## melt-quenched amorphous Zn–Si–Sn–O (23.5 at.% Zn, 9.1 at.% Si, 8.6 at.% Sn and 58.8 at.% O)
r2SCAN with HSE06's shift results
remark: a learned potential made the glass
refractive index (633 nm): 1.886

## melt-quenched amorphous In–Mg–Ga–O (25.5 at.% In, 12.3 at.% Mg, 4.7 at.% Ga and 57.5 at.% O)
r2SCAN with HSE06's shift results
remark: a learned potential made the glass
refractive index (633 nm): 2.017

## amorphous Si36H32N32 at 2.284 g/cm³
r2SCAN with HSE06's shift results
remark: a learned potential made the glass; this method failed a lab check: refractive index
refractive index (633 nm): 2.111

## melt-quenched amorphous Sn–In–Si–O (25.5 at.% Sn, 6.5 at.% In, 2.4 at.% Si and 65.6 at.% O)
r2SCAN with HSE06's shift results
remark: a learned potential made the glass
refractive index (633 nm): 2.055